| Formula | Space group | Case | Method | Remark | Critical mode-I stress intensity factor from the Griffith criterion [MPa m^0.5] |
|---|---|---|---|---|---|
| BN | F-43m | cleavage on the (111) plane | r²SCAN | this method missed its lab check; may depend on the slab's thickness; the slab has begun to turn into another phase; leaves out plastic flow and lattice trapping | 2.80 |
| Ge | #227 | cleavage along the (111) plane | r²SCAN | this method missed its lab check; leaves out plastic flow and lattice trapping | 0.56 |